DFT results

Crystal  Space group  Theory  Surface energy [J/m²]
CuAl3As2Se2(001) surface  P-4m2  r²SCAN+rVV10  0.45